Computed values

compound  space group  system  functional  remark  result
Ba2GeSb4S10  P42/mbc  (001) surface, ending in 2 S over Ba2Ge, from the bulk band edges  HSE06  -  ionization energy 6.01 eV
VNiP  Pnma, #62  neutral nickel vacancy (Vac_Ni), Ni-rich  r2SCAN  -  formation energy 0.96 eV
La2Pd2AsPO2(001) slab  P4mm, #99  As termination above 2 Pd  r2SCAN  -  work function 4.42 eV
SrB2S4  P2_1/c, #14  sulfur antisite on the boron site (SB), site 4e at 0.27 0.73 0.82  DD-RSH-CAM  further charges may be stable  transition level above valence band (+3/+2) 0.72 eV; transition level below conduction band (+3/+2) 3.76 eV; transition level above valence band (+2/+1) 1.15 eV; transition level below conduction band (+2/+1) 3.34 eV; transition level above valence band (+1/0) 1.19 eV; transition level below conduction band (+1/0) 3.30 eV
HfCuGe(100) slab  Pnma, #62  half a plane of Hf termination above Cu  r2SCAN  -  work function 3.65 eV
2H-molybdenum(IV) sulfide  P6_3/mmc, #194  substitutional phosphorus impurity at the sulfur site next to a molybdenum vacancy (PS–VMo)  r2SCAN  P_S–v_Mo(-1) can rearrange into a lower defect; P_S–v_Mo can rearrange into a lower defect  transition level above valence band (-1/-2) 0.58 eV
SrMo6S8  R-3  (10-11) surface, ending in S over MoS  r2SCAN  -  work function 5.48 eV
dirubidium tetrathiomolybdate(001) slab  Pnma, #62  Rb termination above 2 S, from the bulk band edges  r2SCAN+rVV10  -  ionization energy 5.17 eV
Ho(OH)3  P63/m  (10-11) surface, ending in half a plane of H over O, half a plane of H and O  r2SCAN  4f levels left out  empty surface states below conduction bottom 0.16 eV; tensile surface stress averaged over directions 1.8 N/m
La2Mg4PtAg(100) slab  Amm2, #38  LaAg termination above Mg  r2SCAN  -  work function 3.03 eV
delafossite LaCuO2  -  hydrogen interstitial defect (H_i)  r2SCAN with HSE06 band edges  further charges may be stable  unpaired electrons (charge +1) 0.00; unpaired electrons (charge 0) 1; unpaired electrons (charge -1) 0.00
Ho3Al2(001) slab  P4_2/mnm, #136  Al termination above Ho  r2SCAN  -  work function 3.33 eV